Calculated properties

[PBE0-D3(BJ)] gaseous Y(vinyl)Cl2: Y-L bond length (L bound through C) = 2.265 angstrom, Y-L bond length (L bound through Cl) = 2.453 angstrom, q_IAO of the central Y = 1.27 e, central-atom Y charge from Bader charge analysis = 2.10 e
[ωB97X-D3(BJ)] gaseous YMe3⁻, doublet, anion of: trimethylyttrium: r(Y-C) (center to ligand) = 2.394 angstrom, C–Y–C interatomic angle = 106 deg
[PBE0-D3(BJ)] gaseous YPh3: Y-L bond length (L bound through C) = 2.309 angstrom, q_IAO of the central Y = 1.22 e, central-atom Y charge from Bader charge analysis = 2.03 e
[PBE0-D3(BJ)] gaseous Y(vinyl)3: Y-L bond length (L bound through C) = 2.304 angstrom, q_IAO of the central Y = 1.18 e, central-atom Y charge from Bader charge analysis = 2.01 e
[ωB97X-D3(BJ)] gaseous YMe2⁺, singlet, cation of: dimethylyttrium: r(Y-C) (center to ligand) = 2.255 angstrom, C–Y–C interatomic angle = 105 deg
[ωB97X-D3(BJ)] gaseous YMe3, name: trimethylyttrium: r(Y-C) (center to ligand) = 2.348 angstrom, C-Y-C bond angle (min.) = 114 deg, largest angle subtended at Y by two C atoms = 115 deg
[PBE0-D3(BJ)] gaseous Y(iPr)Cl2: Y-L bond length (L bound through C) = 2.266 angstrom, Y-L bond length (L bound through Cl) = 2.460 angstrom, q_IAO of the central Y = 1.22 e, central-atom Y charge from Bader charge analysis = 2.05 e